DFT results

formula & case & functional & remark & quadrupole coupling C_Q of ⁷¹Ga [MHz] \\
\hline
low-density non-crystalline InGaZnO$_4$ (mass density 5.24 g/cm³) & Ga atom (bonded to 4 O at 1.81 to 1.85 Å), melt-quench model no. 6, without defects & r2SCAN with semicore states & such values missed their lab check; a learned potential made the glass & 11.7 \\